DFT results

Q: What does r2SCAN+rVV10 give for a shorted capacitor of polar (Pca21) Hf0.5Zr0.5O2 (001) between ZrN(001) electrodes (8 cation planes thick, ordered alloy, rock-salt ZrN strained to fit the film, abrupt single-domain model, polarization counted from cubic fluorite, polarized from bottom to top, with one O moved from the film's outermost layer into the electrode at the top interface, one per 53 Å², neutral cell, planes counted from the interface that the polarization points away from) (remark: not checked against measurements)?
A: The defect-induced band shift relative to the Fermi level in cation plane 1 is -0.10 eV, the defect-induced band shift relative to the Fermi level in cation plane 2 is -0.09 eV, the defect-induced band shift relative to the Fermi level in cation plane 3 is -0.07 eV, the defect-induced band shift relative to the Fermi level in cation plane 4 is -0.05 eV, the defect-induced band shift relative to the Fermi level in cation plane 5 is -0.05 eV and the defect-induced band shift relative to the Fermi level in cation plane 6 is -0.06 eV.